With r²SCAN, we obtain for La2Rh4InSn3 intermetallic [P-4m2] a bulk modulus B of 117 GPa.
With r²SCAN, we obtain for zirconium palladium sulfide (Zr3PdS) [Cmcm] an interband ε2 at 0.5 eV of 64, an interband ε2 at 0.75 eV of 42, an interband ε2 at 1 eV of 31, an interband ε2 at 1.25 eV of 34, an interband ε2 at 1.5 eV of 30 and an interband ε2 at 2 eV of 20.
With r²SCAN, we obtain for LaSc2Fe9 intermetallic [R-3m] a smallest iron–iron separation d_min of 2.46 Å, a Sc–Fe nearest-neighbor distance of 2.90 Å and a La–Fe nearest-neighbor distance of 2.92 Å.
With r²SCAN+rVV10, we obtain for potassium gold vanadium sulfide (K2AuVS4) [Fddd] an atomic volume of 25.4 Å3/atom.
Calculations on ZrAl3 [Pmmn] with r²SCAN yield a σ_abs/V for a small spherical nanoparticle in water at λ = 400–700 nm of 8.9 μm²/μm³ and a σ_abs/V for a small spherical nanoparticle in water at λ = 700–1350 nm of 3.9 μm²/μm³.
Calculations on BiSe2 [C2/m] with r²SCAN+rVV10 yield a hole effective mass mh* at 9° to the [10−1] axis of 0.41 m_0, a hole mass along the b-axis of 0.61 m_0 and a valence-band hole effective mass at an angle of 27° to the reciprocal axis c* of 2.3 m_0.
Calculations on indium chromium fluoride (In2CrF4) [I4/mmm] with r²SCAN+U yield a bare intraband plasma frequency ħω_p of 2.17 eV, a lowest of the three principal unscreened plasma energies of 1.91 eV, a lowest plasmon energy ħω_pl of 1.09 eV, an interband absorption edge of 0.52 eV, an above-plasmon transparency window width of 0.00 eV and a solar-weighted absorptance of an optically thick sample of 84 %.
With r²SCAN + SOC, we obtain for K3AgO2 [Ibam] an energy separation of the spin-split valence bands of 0.00 meV, a linear spin-splitting coefficient for holes of 0.00 eV Å, a spin-orbit-induced spin splitting in the conduction band of 0.00 meV and a conduction-band spin-splitting coefficient α of 0.00 eV Å.
Calculations on Sr3Cu2Zn4 intermetallic [C2/m] with r²SCAN yield a number of electrons in occupied 3d states per Cu atom of 9.9, a normalized first moment of the occupied Cu 3d projected density of states about EF of -2.99 eV, a number of electrons in occupied 3d states per Zn atom of 10 and a normalized first moment of the occupied Zn 3d projected density of states about EF of -7.39 eV.
With r²SCAN, we obtain for Mg2Pd2In intermetallic [P4/mbm] a modulus of the palladium nuclear quadrupole coupling e²Qq/h of 19.7 MHz, a highest Pd NQR frequency of 5.69 MHz, an electric field gradient Vzz at In of 17.9 ×10²¹ V/m², an EFG asymmetry parameter η at the In site of 0.00, a modulus of the indium nuclear quadrupole coupling e²Qq/h of 333 MHz and a highest In NQR frequency of 55.5 MHz.
Calculations on molybdenum iron silicide (Mo2Fe3Si) [P63/mmc] with r²SCAN yield a reflectivity at 450 nm of 54 %, a reflectivity at 550 nm of 57 %, a reflectivity at 633 nm of 60 % and a reflectivity at 650 nm of 61 %.
With r²SCAN, we obtain for MgAg2Cd intermetallic [Fm-3m] an Ag–Cd nearest-neighbor distance of 2.88 Å and a Mg–Ag nearest-neighbor distance of 2.88 Å.